When the reactant complex of the gas-phase abstraction Co(Me-amd)2 + OH → Co(CH3NC(CH2)NCH3)(Me-amd) + H2O (quintet; Me-amd: N,N'-dimethylacetamidinate) is calculated with r2SCAN-D4//ωB97X-D3(BJ) (remark: not checked against measurements), the enthalpy relative to the separated reactants at 298 K is -221.8 kJ mol⁻¹.